DFT results

Compound; Space group; Method; Median energy of the optical transitions [eV]
monoclinic Zn4STe3; Cm; GW (G0W0@PBE); 5.538
monoclinic Ba2CuAg3O4; C2/m; HSE06 hybrid DFT; 6.818
triclinic Rb2Al2Se3S; P1; HSE12s; 7.543
KRbCa2As2; P4mm; DD-RSH-CAM; 4.709